formula & symmetry & method & cohesive energy by AFQMC per volume [eV/Å³] \\
\hline
delafossite copper(I) aluminate & R$\bar{3}$m & derived from r2SCAN and from AFQMC on cohesion (with the RPA's size correction) & 0.559 \\
BeBCN3 & P21 & derived from r2SCAN and from AFQMC on cohesion (with the RPA's size correction) & 0.770 \\
Li2CaGeO4 & I-42m & derived from r2SCAN and from AFQMC on cohesion (with the RPA's size correction) & 0.464 \\
lithium beryllium silicate & I$\bar{4}$ & derived from r2SCAN and from AFQMC on cohesion (with the RPA's size correction) & 0.650 \\
aluminum antimonate & Cmmm & derived from r2SCAN and from AFQMC on cohesion (with the RPA's size correction) & 0.513 \\
Be$_5$ZnN$_4$ & P3m1 & derived from r2SCAN and from AFQMC on cohesion (with the RPA's size correction) & 0.645 \\
zinc-blende GaN & F-43m & derived from r2SCAN and from AFQMC on cohesion (with the RPA's size correction) & 0.402 \\
calcium cyanamide & I4/mcm & derived from r2SCAN and from AFQMC on cohesion (with the RPA's size correction) & 0.466 \\
magnesium sesquicarbide & Pnnm & derived from r2SCAN and from AFQMC on cohesion (with the RPA's size correction) & 0.404 \\